Calculated properties

When CoAl5 (P4/mmm) is calculated with DFT (LDA), the V/N is 14.3 Å³ per atom. When OsRuP4 (osmium ruthenium phosphide) (P2/m) (on the lattice of OsRuAs4) is calculated with DFT-PBEsol (remark: without LO-TO splitting), the highest-frequency Γ mode without LO–TO splitting is 425 1/cm. When BaZnTe2O7 (Ama2) (-3% biaxial strain in the (001) plane, other dimensions held) is calculated with MACE-MPA-0 (machine-learned potential), the lowest Γ-point phonon frequency excluding acoustic modes (imaginary reported as negative) is 28.70 1/cm. When GaVO4 (P2/c) is calculated with DFT-PBEsol, the V/N is 9.6 Å³ per atom. We ran WC on Ag2SI4 (I4/m) (remark: doubtful: it includes the strain energy of another functional's geometry) and found that its formation energy is -0.17 eV atom⁻¹. We ran DFT (r2SCAN) on intermetallic Ti5In (P-62m) (+1% biaxial strain in the (0001) plane, other dimensions held) and found that its electronic density of states near the Fermi level (within about 0.2 eV) is 0.833 states/eV per atom, its E(ε) − E(0) is 3.028 meV per atom and its average of the two in-plane principal stresses (tension taken as positive) is 2.657 GPa. We ran DFT-PBEsol on AlB4N5 (I-4m2) and found that its V/N is 6.7 Å³ per atom. When SrBeSbH (P3m1) is calculated with AFQMC, the cohesive energy E_c is 3.322 eV atom⁻¹. We ran DFT (LDA) on AuAlSe2 (gold aluminum selenide) (P-4m2) and found that its V/N is 21.4 Å³ per atom. When LiCa2AgCl6 (lithium calcium silver chloride) (R3) is calculated with DFT-PBEsol, the single-crystal elastic constant C33 is 45.18 GPa, the single-crystal elastic constant C44 is 11.16 GPa, the Poisson's ratio (Voigt–Reuss–Hill average) is 0.365, the longitudinal wave velocity of the polycrystalline aggregate is 4.065 km/s, the polycrystalline shear wave velocity is 1.874 km/s and the Θ_D (elastic) is 218.8 K. We ran DFT-PBEsol on Ta4SiC (P2/m) and found that its calculated band-gap energy is 0.00 eV. When HfZrSi4C6 (Cm) is calculated with PET-OMat-S (machine-learned potential), the arithmetic mean of the Voigt and Reuss shear moduli is 72.19 GPa, the E_VRH is 190.7 GPa, the largest normal-mode wavenumber at the simulation cell's Brillouin-zone center is 777.6 1/cm, the formation energy referenced to the Imm2 phases of HfSi2C3 and ZrSi2C3 is 0.474 meV per atom, the Poisson's ratio (Voigt–Reuss–Hill average) is 0.321 and the longitudinal wave velocity of the polycrystalline aggregate is 7.301 km/s.